Simulation summary

rev-vdW-DF2//r²SCAN+rVV10 predicts that the reaction [C4H9S]* + Ru(EtCp)2 → EtCp* + [C4H9S]Ru(EtCp) (Ru(EtCp)2 = bis(ethylcyclopentadienyl)ruthenium) at a full inhibitor layer of butanethiol (bound by BuSH → C4H9S* + ½ H2; 5.7 per nm²) on Ru (0001), bare (1.57 nm² cell) (remark: not checked against measurements; from a constrained structure, not a true saddle) has a transition-state energy relative to the separated reactants of 8.35 eV and an Ea from the adsorbed state of 8.84 eV.
ωB97M-V//r²SCAN+rVV10 predicts that the reaction [C4H12NSi]* + Ru(PhEt)(Et-chd) → [C4H12NSi]Ru(PhEt)* + Et-chd (Ru(PhEt)(Et-chd) = (1-ethyl-1,4-cyclohexadiene)(ethylbenzene)ruthenium) at a full inhibitor layer of bis(dimethylamino)dimethylsilane (bound by SiMe2(NMe2)2 + H* → SiC4H12N* + C2H7N; 0.7 per nm²) on amorphous SiO2 with a methylated surface, used as a model of SiOCH, having 2.8 Si-CH3 and 1.4 OH per square nanometer (1.45 nm² cell) (remark: not checked against measurements; from a constrained structure, not a true saddle; one patch of a glass that a learned potential made; the slab may have a lower form) has a transition-state energy relative to the separated reactants of 1.93 eV and an Ea from the adsorbed state of 2.76 eV.
r²SCAN+rVV10 gives the reaction [C4H3N]H* + Hf(NMe2)4 → [C4H3N]Hf(NMe2)3* + HNMe2 (Hf(NMe2)4 = tetrakis(dimethylamido)hafnium) at a full inhibitor layer of pyrrole (bound by pyrrole → C4H4N* + ½ H2; 4.7 per nm²) on bare W(110) (1.48 nm² cell) (remark: not checked against measurements; an unconfirmed saddle) a transition-state energy relative to the separated reactants of 0.13 eV and an Ea from the adsorbed state of 1.24 eV.
r²SCAN+rVV10 gives the reaction Si2H6 → SiH2(SiH3)* + H* on a-Al2O3 with a surface OH coverage of 7.2 per nm² (1.11 nm² cell) (remark: this method missed its lab check on barriers; a lower path may exist; one patch of a glass that a learned potential made; the saddle may be that of another motion; the slab has a lower form) a transition-state energy relative to the separated reactants of 0.77 eV.
rev-vdW-DF2//r²SCAN+rVV10 predicts that the reaction Hf(NMe2)4 → Hf(NMe2)3* + NMe2* (Hf(NMe2)4 = tetrakis(dimethylamido)hafnium) at a full inhibitor layer of acetylacetone (enol) (bound by Hacac → C5H7O2* + ½ H2; 3.3 per nm²), less one molecule per cell, on Mo (110), bare (1.54 nm² cell) (remark: not checked against measurements; an unconfirmed saddle) has a transition-state energy relative to the separated reactants of 0.72 eV, an Ea from the adsorbed state of 1.38 eV and a ΔE‡ shift of the TS level by the inhibitor (inhibited − uninhibited, best site on each) of 3.46 eV.
HSE06-D3(BJ)//r²SCAN+rVV10 gives the reaction RuO4 → RuO4* (in which the surface's Si-N bond parts) at a full inhibitor layer of hexafluoroacetylacetone (enol) (bound by Hhfac + NH2* → C5HO2F6* + NH3; 1.7 per nm²), less one molecule per cell, on amorphous Si3N4 surface with 4.3 NH2 nm⁻² and 4.3 NH nm⁻² (1.16 nm² cell) (remark: not checked against measurements; a structure isn't fully relaxed; from a constrained structure, not a true saddle; its edge-sharing tetrahedra may be unusually reactive; one patch of a glass that a learned potential made; the slab has a lower form) a transition-state energy relative to the separated reactants of 2.01 eV, an Ea from the adsorbed state of 2.67 eV and a ΔE‡ shift of the TS level by the inhibitor (inhibited − uninhibited, best site on each) of 1.46 eV.
HSE06-D3(BJ)//r²SCAN+rVV10 gives the reaction O-H* + Ru(tmm)(CO)3 → O-Ru(CO)3(tmm·H)* (Ru(tmm)(CO)3 = tricarbonyl(trimethylenemethane)ruthenium) at a full inhibitor layer of butanethiol (bound by BuSH + OH* → C4H9S* + H2O; 3.3 per nm²) on a-HfO2 with a surface OH coverage of 6.7 per nm² (1.19 nm² cell) (remark: not checked against measurements; from a constrained structure, not a true saddle; one patch of a glass that a learned potential made; the true top may be higher) a transition-state energy relative to the separated reactants of 1.95 eV, an Ea from the adsorbed state of 2.65 eV and a ΔE‡ shift of the TS level by the inhibitor (inhibited − uninhibited, best site on each) of 1.56 eV.
r²SCAN+rVV10 gives the reaction O-H* + MoOCl4 → O-MoOCl3* + HCl on TiN(111), with a full layer of O in the places of the next N, and H on one O in three (0.93 nm² cell) (remark: this method missed its lab check on barriers; a lower path may exist) a transition-state energy relative to the separated reactants of -1.37 eV.